Computed values

r²SCAN gives Ba2YTaO6 in I4/m (partner: Ag(111), face: (1 0 1)) a r²SCAN adhesion energy per unit area on silver (111) of 0.53 J m-2.